{"compound": "R-3m PdCoO2(0001) on F-43m ZnS(111)B, fit 2", "method": "r2SCAN+rVV10", "remark": "this method failed a lab check: work of separation", "work of separation [J/m^2]": 2.76}
{"compound": "P63/mmc C(0001) on P6/mmm HfB2(10-11)", "method": "r2SCAN+rVV10", "work of separation [J/m^2]": 0.456, "shortest nearest-neighbour distance across the interface [Å]": 3.13, "contact potential difference V_CPD [eV]": 0.0226}